{"compound": "Li2CaGe", "space_group": "Fm-3m", "system": "neutral Li interstitial, 64-atom cell, from the pure elements", "method": "HSE06", "remark": "doubtful: it includes the strain energy of another functional's geometry", "E_f [eV]": 2.75}
{"compound": "ordered AlP₀.₅As₀.₅", "space_group": "No. 29", "system": "neutral aluminum-on-arsenic antisite (Al_As), 32-atom host supercell, chemical potentials taken from the elemental phases", "method": "PET-OMat-S+D3(BJ) (machine-learned potential)", "E_f [eV]": 2.33}
{"compound": "ordered In₀.₃₇₅Ga₀.₆₂₅P₀.₈₇₅As₀.₁₂₅", "space_group": "No. 8", "system": "neutral vacancy on the indium sublattice (V_In) (site 2 of 3), 32-atom host supercell, chemical potentials taken from the elemental phases", "method": "LDA", "remark": "doubtful: it includes the strain energy of another functional's geometry", "E_f [eV]": 3.96}
{"compound": "NiZnAs", "space_group": "No. 216", "system": "neutral vacancy on the arsenic sublattice (V_As), 24-atom host supercell, chemical potentials taken from the elemental phases", "method": "mBEEF", "remark": "doubtful: it includes the strain energy of another functional's geometry", "E_f [eV]": 2.56}
{"compound": "La₂Y₃LuO₉", "space_group": "No. 156", "system": "neutral vacancy on the oxygen sublattice (V_O) (site 6 of 9), 45-atom host supercell, chemical potentials taken from the elemental phases", "method": "PBEsol", "E_f [eV]": 6.44}
{"compound": "TiMo₃Se₇Te", "space_group": "No. 1", "system": "neutral oxygen interstitial (Oᵢ), 24-atom host supercell, chemical potentials taken from the elemental phases", "method": "SOGGA11", "remark": "doubtful: it includes the strain energy of another functional's geometry", "E_f [eV]": -0.14}
{"compound": "Sn₂Si₆C₇Ge", "space_group": "No. 8", "system": "neutral vacancy on the silicon sublattice (V_Si) (site 6 of 6), 32-atom host supercell, chemical potentials taken from the elemental phases", "method": "HSE06", "remark": "doubtful: it includes the strain energy of another functional's geometry", "E_f [eV]": 5.92}
{"compound": "IrIn₈O₈", "space_group": "No. 139", "system": "neutral iridium-on-indium antisite (Ir_In) (site 1 of 2), 34-atom host supercell, chemical potentials taken from the elemental phases", "method": "SevenNet-0 (machine-learned potential)", "E_f [eV]": 4.34}